First-principles data

r2SCAN predicts that the bound He–vacancy pair, with the vacancy on the O site, in iridium oxide (#136) (remark: not checked against measurements) has a log₁₀ cv for 50% He trapping at 100 °C (cv in vacancies per host atom) of -2.8, a log₁₀ cv for 50% He trapping at 400 °C (cv in vacancies per host atom) of -1.7 and a log₁₀ cv for 50% He trapping at 800 °C (cv in vacancies per host atom) of -1.2.
PBEsol on rescaled r2SCAN geometries predicts that the bound He–vacancy pair, with the vacancy on the Al site, in nickel monoaluminide (#221) (remark: not checked against measurements; the lone vacancy reconstructs, with one Ni atom moved from its own site to a site of Al) has a log₁₀ cv for 50% He trapping at 100 °C (cv in vacancies per host atom) of -38.5, a log₁₀ cv for 50% He trapping at 400 °C (cv in vacancies per host atom) of -21.0 and a log₁₀ cv for 50% He trapping at 800 °C (cv in vacancies per host atom) of -12.9.
RPBE on rescaled r2SCAN geometries gives the bound He–vacancy pair, with the vacancy on the N site, in dititanium nitride (#136) (remark: not checked against measurements) a log₁₀ cv for 50% He trapping at 100 °C (cv in vacancies per host atom) of -4.9, a log₁₀ cv for 50% He trapping at 400 °C (cv in vacancies per host atom) of -2.8 and a log₁₀ cv for 50% He trapping at 800 °C (cv in vacancies per host atom) of -1.8.
RPBE on rescaled r2SCAN geometries predicts that the bound He–vacancy pair, with the vacancy on the Si site, in vanadium disilicide (#180) (remark: not checked against measurements) has a log₁₀ cv for 50% He trapping at 100 °C (cv in vacancies per host atom) of -42.7, a log₁₀ cv for 50% He trapping at 400 °C (cv in vacancies per host atom) of -23.8 and a log₁₀ cv for 50% He trapping at 800 °C (cv in vacancies per host atom) of -14.9.